Computed values

Task: estimate the r²SCAN+rVV10 result for Zr2ScRhCu2Al3 (Amm2) (remark: doubtful: it includes the strain energy of another functional's geometry).
Answer: excess enthalpy over a mechanical mixture of P-62m Zr3RhCu2Al3 and P-62m Sc3RhCu2Al3 2.968 meV/atom